First-principles data

When BaPdSnBi (Cmcm) is calculated with r2SCAN+rVV10, the ω_p is 3.85 eV, the rms Fermi velocity ⟨v_F²⟩^(1/2) is 6.61 ×10⁵ m/s, the resistivity–mean free path product (ρλ) is 23.1 ×10⁻¹⁶ Ω m², the minimum unscreened plasma frequency is 2.71 eV, the largest principal value of ω_p is 4.41 eV and the ρ_0λ along the best axis is 18.3 ×10⁻¹⁶ Ω m².

When NiB (Pnma) is calculated with r²SCAN, the Bader volume averaged over Ni sites is 9.0 Å3 and the Bader volume averaged over B sites is 6.9 Å3.